Simulation summary

Q: What does ωB97X-D3(BJ) give for gaseous S2F2⁻ (doublet, anion of: disulfur difluoride)?
A: The lowest Hirshfeld spin population on one S atom is 0.27 and the highest Hirshfeld spin population on one S atom is 0.55.

Task: estimate the ωB97X-D3(BJ) result for gaseous S2Cl2⁻ (doublet, anion of: disulfur dichloride).
Answer: lowest Hirshfeld spin population on one S atom 0.19 and highest Hirshfeld spin population on one S atom 0.54